Computed values

We ran HSE06 on r²SCAN geometries on an O atom (bonded to 1 Ga and 2 Zn; 3.83 Å from the defect) at interstitial H (charge -1; as H on metal; nearest metals Ga at 1.6 Å, Ga at 3.3 Å, Zn at 3.5 Å, Zn at 3.5 Å and Ga at 3.6 Å) in a-InGaZnO4 (low density, 4.75 g/cc) (remark: such values missed their lab check; a learned potential made the glass; usually not the lowest form at this charge; includes a lasting rearrangement of the glass) and found that its C_Q(¹⁷O) is 4.64 MHz.